Crystal  Space group  System  Theory  Calculated electronic band gap [eV]
tetragonal In4Ti5  #139  shear strain of +4.5% between the [100] and [001] directions  PBEsol  0.00